According to band alignment in G0W0 (on r2SCAN's bands), the (110) ordered Sc₀.₅Al₀.₅N surface (Pmc2₁) has a G0W0 ionization potential of 5.53 eV, an E_vac − E_CBM (G_0W_0) of 1.03 eV, a G0W0 driving force for photocatalytic hydrogen evolution at pH 7 of 3.00 eV, a depth of the G₀W₀ valence band maximum below the water oxidation level at pH 7 of 0.27 eV and a lesser of the water reduction and oxidation margins at pH 7 from G_0W_0 band edges of the most stable face of 0.27 eV.
According to DD-RSH-CAM, Al₂CS (R3̄m) has a computed energy gap of 3.78 eV.
According to r²SCAN, the (001) facet of Ir-In-Ga compound Ir₃InGa₂ (P4/mmm) has a vacuum work function of 3.78 eV.
According to r2SCAN+rVV10, K4SiO4 (P21/c) has a modulus of rigidity of 11 GPa and a Young's modulus of elasticity of 30 GPa.
At the r²SCAN level, interstitial Ni in NbSiO4 (I41/amd) shows a single-atom nickel binding energy in the host of -3.93 eV, a change in cell volume induced by one extra nickel atom of 10.0 Å3 and a net spin moment change of the simulation cell after inserting one nickel atom of 0.00 μ_B.
According to HSE06, the sodium palladium bromide Na₂PdBr₆ (P2₁/c) has a computed smallest direct gap of 1.87 eV.
At the r2SCAN+rVV10 level, the (101̄) facet of barium zinc vanadium fluoride BaZnVF₇ (P2₁/c) shows a surface energy of 0.66 J m⁻².
According to r²SCAN, La5Si3O13 (P63/m) has a density of 5.47 g/cm3, a formation energy ΔEcp relative to the most competing phases of 49 meV atom⁻¹ and an atomisation energy per atom of 6.86 eV atom⁻¹.
At the r2SCAN+rVV10 level, the (111) Cu surface shows a surface energy of 1.89 J m⁻². In experiments on Cu (Fm-3m), the mean surface energy is 1.725 J/m² (crystal-vapour).
At the PBEsol level, the barium nickel tantalum oxide Ba₇NiTa₁₆O₄₈ (Cm) (remark: the magnetic order is undecided) shows a net spin moment of 0.03 Bohr magnetons per atom.
At the r2SCANh level, Zn8Ti7SnN16 (P1) shows a computed SOC-corrected band gap of 3.58 eV, a density of 5.15 g/cm3 and a formation energy ΔEcp relative to the most competing phases of 5 meV atom⁻¹.
According to r²SCAN, the (105) facet of Fe-Co-Al compound FeCo₅Al₄ (P4/mmm) has a vacuum work function of 4.79 eV.
At the G0W0 with spin-orbit coupling level, Zn2Al2S5 (P21) shows a computed energy gap of 4.82 eV.
According to r²SCAN, LaCuOTe (P4/nmm) has a volume of 20.5 Å^3/atom.
According to r²SCAN, the silver mercury indium selenide AgHg₂InSe₄ (I4̄2m) has a density of 6.77 g/cm3, a formation energy ΔEcp relative to the most competing phases of 4 meV atom⁻¹ and an atomisation energy per atom of 2.43 eV atom⁻¹.
According to r2SCAN+D4, Sb₂AsSe₂ (C2/m) has a compression modulus of 30 GPa.